When CaCu2GaSi (I4mm) is calculated with LDA, the density of states within about 0.2 eV of the Fermi level is 0.407 states/eV per atom.
We ran r2SCAN on Ag₂BaSi₂ (I4/mmm) (using the BaAg₂Ge₂ cell parameters) and found that its density of states within about 0.2 eV of the Fermi level is 0.360 states/eV per atom.
When Pb₂Fe (P4₂/mnm) is calculated with BEEF-vdW (remark: not the ground state), the density of states within about 0.2 eV of the Fermi level is 1.230 states/eV per atom, the spin polarisation near the Fermi level is -52.64 % and the largest spin moment on one atom is 1.990 μB.
We ran r2SCAN on TiAg3S4 (P-43m) and found that its density of states within about 0.2 eV of the Fermi level is 0.594 states/eV per atom.
When ZrHf₃C₂N₂ (P4/mmm) is calculated with r2SCAN+SOC, the density of states within about 0.2 eV of the Fermi level is 0.208 states/eV per atom.
We ran GFN1-xTB (tight binding) on Ge₆SiC (P3m1) and found that its density of states within about 0.2 eV of the Fermi level is 0.129 states/eV per atom.
When CaNiMnGe2 (I-4m2) is calculated with mBEEF, the density of states within about 0.2 eV of the Fermi level is 0.447 states/eV per atom, the spin polarisation near the Fermi level is 26.44 % and the largest spin moment on one atom is 3.597 μB.
We ran WC on SnAuPdSc (F4̄3m) and found that its density of states within about 0.2 eV of the Fermi level is 0.417 states/eV per atom and its mean Fermi velocity is 6.459 10⁵ m/s.
We ran mTASK on CaGeN (P4/nmm) (+3% axial strain along [001] at fixed cross-section) and found that its density of states within about 0.2 eV of the Fermi level is 0.152 states/eV per atom.
When CuCo₃W₂ (R3̄m) (using the Nb₂Co₃Cu cell parameters) is calculated with PBEsol, the density of states within about 0.2 eV of the Fermi level is 1.394 states/eV per atom, the spin polarisation near the Fermi level is -20.68 % and the largest spin moment on one atom is 0.516 μB.
When PtTe₅ (P2/m) is calculated with WC, the density of states within about 0.2 eV of the Fermi level is 0.282 states/eV per atom.
When InY₃Mg₂ (P3̄m1) is calculated with r2SCAN-L, the density of states within about 0.2 eV of the Fermi level is 0.872 states/eV per atom.
We ran r2SCAN on MoSnS₄ (Cm) and found that its density of states within about 0.2 eV of the Fermi level is 0.297 states/eV per atom.
When V3Te (Pm-3n) is calculated with r2SCAN, the density of states within about 0.2 eV of the Fermi level is 0.625 states/eV per atom, the shear modulus (Hill average) is 106.2 GPa, the Young's modulus (Hill average) is 268.7 GPa, the elastic constant C11 is 365.2 GPa, the elastic constant C12 is 103.5 GPa and the elastic constant C44 is 92.30 GPa.
When AuZnV₆ (Pm3̄) is calculated with PBEsol, the density of states within about 0.2 eV of the Fermi level is 1.622 states/eV per atom, the spin polarisation near the Fermi level is 12.96 %, the shear modulus (Hill average) is 74.06 GPa, the Young's modulus (Hill average) is 197.4 GPa, the elastic constant C11 is 341.5 GPa and the elastic constant C12 is 124.2 GPa.
When Fe₃VZr₂ (R3̄m) (at 16 gigapascals) is calculated with optB88-vdW+SOC, the density of states within about 0.2 eV of the Fermi level is 1.100 states/eV per atom, the largest spin moment on one atom is 0.940 μB and the largest orbital moment on one atom, in size is 0.043 μB.